Calculated properties

When the recoil ejection of HfF4 from the surface of a-HfO₂ carrying 6.7 OH nm⁻², 6.7 nm⁻² of which were then replaced by F (outward-normal kick to the whole HfF₄ group incl. shared ligands, 2 Hf-O and 3 F-Hf bonds to the surface, Hf 1.90 Å below the highest atom, 1.19 nm² cell, 0 K) is calculated with r²SCAN molecular dynamics (remark: not checked against measurements; a learned potential made the glass), the estimated outward kinetic energy of the ejected HfF₄ after a recoil of 18.44 eV is 7.03 eV.